Calculated properties

1. orthorhombic Mg5Pt6Ti in Immm: DFT (r2SCAN) lightness in the CIE L*a*b* color space 83, CIE 1976 a* coordinate -1, CIE b* 4, CIELAB chroma C* 4